We ran PBE0-D3(BJ)//ωB97X-D3(BJ) on the gas-phase dissociative electron attachment e⁻ + ZnCl(OMe) → Zn(OMe) + Cl⁻ (remark: not checked against measurements) and found that its thermochemical threshold energy at 0 K is 0.87 eV.
We ran RPBE//rev-vdW-DF2 on the elementary step NH₃* → NH₂* + H* on the Al-terminated (110) surface of γ-TiAl (remark: not checked against measurements) and found that its reaction energy (each species adsorbed separately) is -0.42 eV.
We ran transition-state theory on RPBE//r²SCAN+rVV10 on the reaction SiMe3* → SiMe2* + Me* (further dissociation; following SiMe3(NMe2) → SiMe3* + NMe2*; the grafted Si is bonded to three Co of the surface) on bare Co(0001) surface (lateral cell area of 0.84 nm²) (remark: not checked against measurements) and found that its log10 of the rate constant of crossing the barrier in s⁻¹ (100 °C) is 5.2, its log10 of the rate constant of crossing the barrier in s⁻¹ (200 °C) is 6.7, its log10 of the rate constant of crossing the barrier in s⁻¹ (300 °C) is 7.6 and its log10 of the rate constant of crossing the barrier in s⁻¹ (400 °C) is 8.3.
We ran r²SCAN+rVV10 on a free-standing ZrO₂ slab (parent phase: polar orthorhombic Pca21, orientation: (101), cation layers: 12) (Ps along c, 1 × (OH⁻ on the + face, H⁺ on the − face) adsorbed per cell of area 37 Å²) (remark: not checked against measurements) and found that its surface stress along the cell's 5.06 Å edge (positive if tensile) is 0.66 N/m, its surface stress perpendicular to the cell's 5.06 Å edge (positive if tensile) is 5.17 N/m and its magnitude of the shear surface stress along the cell's 5.06 Å edge is 1.34 N/m.